{"compound": "VB3", "space_group": "R-3m, rhombohedral", "method": "PBEsol", "logarithmic mean energy of the phonons that couple [meV]": 46.0, "London penetration depth without defects [nm]": 66, "coherence length without defects [nm]": 3856, "product of λ and the phonons' mean square energy [meV²]": 1097}